DFT results

According to LAK on r2SCAN geometries, an O atom (bonded to 1 In, 2 Ga and 1 Zn; 3.08 Å from the defect) at an O vacancy (charge 0; the missing O was bonded to 1 In, 1 Ga and 2 Zn; nearest metals In at 1.7 Å, Ga at 1.7 Å, Zn at 2.4 Å, Zn at 2.8 Å and In at 3.6 Å) in a-InGaZnO4 (remark: such values missed their lab check; a learned potential made the glass; the sign means little, as η is near 1) has a ¹⁷O C_Q of -2.66 MHz.